Computed values

Zn₄PtPd₁₂La₆ [Im3̄m, #229] (distant pair) was studied in HISS, where its density of states within about 0.4 eV of the Fermi level equals 0.316 states/eV per atom.

A B atom occupying a C lattice site (6-fold site) in Al₈C₃N₄ [R3̄m, #166] (substituted fraction x = 1/9) was studied in PBEsol, where its density of states within about 0.4 eV of the Fermi level equals 0.074 states/eV per atom.

Within mBEEF, RaIrPtO6 [P312] is found to have a density of states within about 0.4 eV of the Fermi level of 0.329 states/eV per atom, a spin polarisation near the Fermi level of -13.98 % and a largest spin moment on one atom of 1.264 μB.

Within LDA, Ti₂ScCaBa₂O₉ [P3̄m1, #164] is found to have a density of states within about 0.4 eV of the Fermi level of 0.491 states/eV per atom.

Within optB88-vdW, SnCuPd₂ [P4/mmm, #123] is found to have a density of states within about 0.4 eV of the Fermi level of 0.420 states/eV per atom.

Within r2SCAN+D3(BJ), Ti₅TaO₁₂ [C2/m, #12] is found to have a density of states within about 0.4 eV of the Fermi level of 0.470 states/eV per atom.

TaTiMg [P4/nmm, #129] was studied in r2SCAN+SOC, where its density of states within about 0.4 eV of the Fermi level equals 0.920 states/eV per atom.

Within HSEsol+SOC, Mo₂TiWS₈ [P3m1, #156] is found to have a density of states within about 0.4 eV of the Fermi level of 0.097 states/eV per atom.

Co₈MoW₂Nb [P4̄m2, #115] was studied in AM05, where its density of states within about 0.4 eV of the Fermi level equals 1.662 states/eV per atom, its spin polarisation near the Fermi level equals -12.19 % and its largest spin moment on one atom equals 0.450 μB.

A P atom occupying a Se lattice site (site 1 of 3) in ordered NbWS₂.₅Se₁.₅ [Pm, #6] (substituted fraction x = 1/6) was studied in r2SCAN+D3(BJ), where its density of states within about 0.4 eV of the Fermi level equals 0.472 states/eV per atom.

Within mBEEF, NbZrSe₂Te₂ [P2/m, #10] is found to have a density of states within about 0.4 eV of the Fermi level of 0.512 states/eV per atom.

The neutral La vacancy (10-fold site) in Pt₂La₃ [R3̄, #148] (supercell of 30 atoms) was studied in PBEsol (remark: doubtful: a label or description may not fit the structure that was computed), where its density of states within about 0.4 eV of the Fermi level equals 0.895 states/eV per atom.

Within SOGGA, Co substituting for Pt (next to 4 Cu and 8 Pt) in Pt6CuSb [P4/mmm] (1 in 24) is found to have a density of states within about 0.4 eV of the Fermi level of 0.764 states/eV per atom, a spin polarisation near the Fermi level of -10.62 % and a largest spin moment on one atom of 2.015 μB.

Within SOGGA11, a Ti atom occupying a vanadium lattice site (site 3 of 3) in Al₂V₃HfC₂ [P3m1, #156] (substituted fraction x = 1/12) is found to have a density of states within about 0.4 eV of the Fermi level of 0.591 states/eV per atom.

A Ta atom occupying a Sc lattice site (site 3 of 3) in Cu₄Sc₃Y [P4/mmm, #123] (substituted fraction x = 1/12) was studied in optPBE-vdW (remark: doubtful: the average over energy may be far from the value at the Fermi level itself, and can even change the other way), where its density of states within about 0.4 eV of the Fermi level equals 0.874 states/eV per atom.

Pt₂TaSeS₄Te [Cm, #8] was studied in HSE06+D3(BJ), where its density of states within about 0.4 eV of the Fermi level equals 0.139 states/eV per atom.

Within HSE03, YPd4Zn8 [C2/m] is found to have a density of states within about 0.4 eV of the Fermi level of 0.384 states/eV per atom.

Within r2SCAN, Fe substituting for Mn in Mn2AlB2 [P4/mbm] (1 in 12) is found to have a density of states within about 0.4 eV of the Fermi level of 0.343 states/eV per atom, a spin polarisation near the Fermi level of 53.79 %, a net spin moment of the cell of 6.926 μB and a largest spin moment on one atom of 1.639 μB.

Within SG4, Al₂W₃Zr₃C₄ [P3̄m1, #164] is found to have a density of states within about 0.4 eV of the Fermi level of 0.371 states/eV per atom.

Within BEEF-vdW, Ga₄Co₂Fe [I4/mmm, #139] is found to have a density of states within about 0.4 eV of the Fermi level of 0.591 states/eV per atom and a largest spin moment on one atom of 0.010 μB.

The neutral Sr vacancy in RuScSr₂O₆ [C2/m, #12] (supercell of 30 atoms) was studied in PBEsol (remark: not the ground state; doubtful: the moment doesn't fit the electron count, so bands are partly filled on this k-mesh), where its density of states within about 0.4 eV of the Fermi level equals 0.371 states/eV per atom, its spin polarisation near the Fermi level equals 15.63 %, its net spin moment of the cell equals 2.16 μB and its largest spin moment on one atom equals 1.047 μB.

Within HSEsol, AlZr₃CN [P3̄m1, #164] is found to have a density of states within about 0.4 eV of the Fermi level of 0.305 states/eV per atom.

Within PBEsol, a neutral C interstitial in TaPd6Te [P4/mmm] (32-atom cell) is found to have a density of states within about 0.4 eV of the Fermi level of 0.517 states/eV per atom.

Within LAK, a neutral Nb-on-Sc antisite in ScNbPd6 [P4/mmm] (32-atom cell) is found to have a density of states within about 0.4 eV of the Fermi level of 0.681 states/eV per atom.